DFT results

GGA-PBEsol run on LiGeNO [Pca21] finished: m_h* (harmonic average over directions) = 0.821 m₀
GGA-PBE run on SrPbTi2O6 [P4/mmm], under biaxial strain of -0.75% in the (001) plane (remark: doubtful) finished: m_h* (harmonic average over directions) = 1.467 m₀
GGA-PBE run on Mg2HfSiO6 [R3] (remark: doubtful) finished: m_h* (harmonic average over directions) = 3.024 m₀
MS2 run on CsPbClBr2 [P4/mmm] finished: m_h* (harmonic average over directions) = 0.134 m₀
GGA-PBEsol run on YScAlN3 [P3m1] (remark: doubtful: the gap is so narrow that the bands may be inverted) finished: m_h* (harmonic average over directions) = 0.419 m₀
GGA-PBEsol run on ordered ZnS0.5Se0.5 [P-4m2] finished: m_h* (harmonic average over directions) = 0.267 m₀
rev-vdW-DF2 run on SnMgO2 [Aem2] (remark: doubtful) finished: m_h* (harmonic average over directions) = 1.488 m₀
GGA-PBEsol run on Li2S3 [Cmc21] finished: m_h* (harmonic average over directions) = 1.127 m₀, Voigt–Reuss–Hill shear modulus = 14.10 GPa, E_VRH = 36.31 GPa, isotropic Poisson ratio (VRH) = 0.288, aggregate compressional wave velocity V_P = 4.835 km s⁻¹
LDA (VWN) run on ordered CsCd0.5Hg0.5Cl3 [Fm-3m] (remark: doubtful: the gap is so narrow that the bands may be inverted) finished: m_h* (harmonic average over directions) = 0.560 m₀
LAK run on SnSiO4 [Cc], +2.4% uniaxial strain along [010] (remark: doubtful) finished: m_h* (harmonic average over directions) = 3.775 m₀
rVV10 run on AlB2N3 [C2/m] (remark: doubtful) finished: m_h* (harmonic average over directions) = 1.137 m₀
GGA-PBE run on ordered Sc0.8In0.2N [Immm], under biaxial strain of +1.6% in the (010) plane finished: m_h* (harmonic average over directions) = 0.443 m₀, E(ε) − E(0) = 6.369 meV/atom, direction-averaged in-plane stress σ_ip (positive for tension) = 5.372 GPa
rSCAN run on GeSSe [P3m1] (remark: doubtful: the gap is so narrow that the bands may be inverted) finished: m_h* (harmonic average over directions) = 0.511 m₀
GGA-PBE run on CsAuAgCl3 [Ama2], +3.6% (001) biaxial strain, out-of-plane dimension fixed finished: m_h* (harmonic average over directions) = 3.895 m₀, E(ε) − E(0) = 2.819 meV/atom, direction-averaged in-plane stress σ_ip (positive for tension) = 0.321 GPa
PBE+D3(BJ) run on ordered MoS1.5Se0.5 [P3m1] finished: m_h* (harmonic average over directions) = 0.785 m₀
PBEsol+D3(BJ) run on H2SeO3 [P1], P = 2 GPa finished: m_h* (harmonic average over directions) = 2.198 m₀
GLLB-SC run on CdP2 [I4122], shear strain of +1.5% between the [110] and [001] directions finished: m_h* (harmonic average over directions) = 0.543 m₀
PW91 run on LuYSc2O6 [P4/mmm] (remark: doubtful) finished: m_h* (harmonic average over directions) = 0.650 m₀
GGA-PBE run on Sr3V2O8 [R-3m] (remark: doubtful) finished: m_h* (harmonic average over directions) = 2.092 m₀
GGA-PBEsol run on Ba3B2N4 [P212121], +2.4% biaxial strain in the (001) plane (remark: doubtful) finished: m_h* (harmonic average over directions) = 4.801 m₀, E(ε) − E(0) = 5.883 meV/atom
rSCAN run on ordered In0.75Al0.125Ga0.125Se [Amm2], constrained to the In6AlGaTe8 lattice finished: m_h* (harmonic average over directions) = 0.713 m₀
GGA-PBEsol run on GaScAl2O6 [R3], under biaxial strain of -0.75% in the (0001) plane finished: m_h* (harmonic average over directions) = 1.639 m₀, E(ε) − E(0) = 1.801 meV/atom, direction-averaged in-plane stress σ_ip (positive for tension) = -3.615 GPa
GGA-PBEsol run on GeSiO4 [C2221], +2% uniaxial strain along [001], other dimensions held finished: m_h* (harmonic average over directions) = 2.608 m₀, E(ε) − E(0) = 0.401 meV/atom, stress along the uniaxial loading direction (positive for tension) = 0.856 GPa
GGA-PBEsol run on CrTaO4 [I41md], +2.4% (110) biaxial strain, out-of-plane dimension fixed finished: m_h* (harmonic average over directions) = 1.935 m₀, largest local magnetic moment (spin contribution) = 2.788 μ_B, E(ε) − E(0) = 18.31 meV/atom, direction-averaged in-plane stress σ_ip (positive for tension) = 11.31 GPa
rSCAN run on CuBr, nanosheet, constrained to the CuI lattice finished: m_h* (harmonic average over directions) = 2.003 m₀
GGA-PBEsol run on HfTiO4 [P4/nbm] (remark: doubtful) finished: m_h* (harmonic average over directions) = 2.561 m₀
GGA-PBE run on FeSi-type RuSi [P213] (remark: doubtful: the gap is so narrow that the bands may be inverted) finished: m_h* (harmonic average over directions) = 1.884 m₀
LDA run on ScZnInO4 [R3m] (remark: doubtful) finished: m_h* (harmonic average over directions) = 1.832 m₀
GGA-PBEsol run on rhombohedral BaTiO3 [R3m], +2% biaxial strain in the (0001) plane, other dimensions held finished: m_h* (harmonic average over directions) = 1.355 m₀, E(ε) − E(0) = 9.821 meV/atom, direction-averaged in-plane stress σ_ip (positive for tension) = 5.956 GPa
GGA-PBEsol run on ordered Mg0.25Cd0.5Zn0.25O [Pm], under biaxial strain of -0.8% in the (100) plane finished: m_h* (harmonic average over directions) = 0.358 m₀, E(ε) − E(0) = 0.687 meV/atom, direction-averaged in-plane stress σ_ip (positive for tension) = -0.989 GPa
GGA-PBEsol run on Mg5ZnO6 [Cmmm], P = 7.5 GPa finished: m_h* (harmonic average over directions) = 0.803 m₀
PW91 run on MgGeAs2 [Pna21] finished: m_h* (harmonic average over directions) = 0.166 m₀